First-principles data

Calculations on MeOH adsorbed on bare tetragonal SrTiO3(001), SrO-ended (coverage 0.83 per nm², reacted: split into CH3O (on Sr) and H (on O), 1 O-H bond opened) with r2SCAN+rVV10 (remark: the real surface's reconstruction is left out) yield a shortest O(adsorbate)-Sr(surface) bond length of 2.52 angstrom, a shortest H(adsorbate)-O(surface) bond length of 0.98 angstrom and a shortest donor-H-to-acceptor distance in O-H···O hydrogen bonds from the surface of 1.64 angstrom.